First-principles data

| crystal | symmetry | system | theory | result |
|---|---|---|---|---|
| rhombohedral Co2ZnSn4 | R-3m | - | MACE-MPA-0 (machine-learned potential) | average volume per atom 19.5 Å³ per atom |
| rhombohedral Ta3V3Si2 | R32 | - | PET-OMat-S (machine-learned potential) | ΔE_f -0.33 eV/atom |
| PtPd2Cu | Cmcm | (110) surface, 10.8 Å film | DFT-r2SCAN | γ_surf 1.98 J m-2 |
| tetragonal Hf3RuPd2(110) surface | P4/mmm | film thickness 9.0 Å | DFT-PBEsol | WF 4.10 eV |
| tetragonal MnCu4ZnAl2 | P4/mmm | neutral Vac_{Mn} center, 32-atom supercell | PBEsol+DMFT | maximum PM-phase persistent d-shell moment 3.115 Bohr magnetons; largest instantaneous d-shell moment m_inst 3.339 Bohr magnetons |
| CaAgPb2 | P4/nmm | - | DFT-PBEsol | computed bandgap 0.00 eV |
| BaPd6Si4 | P-6m2 | - | DFT-PBEsol | near-Fermi-level density of states (DOS, window half-width ≈ 0.4 eV) 0.423 states/eV per atom |
| hcp hafnium(0001) surface | - | film thickness 7.5 Å | DFT (LDA) | near-Fermi-level density of states (DOS, window half-width ≈ 0.2 eV) 1.664 states/eV per atom |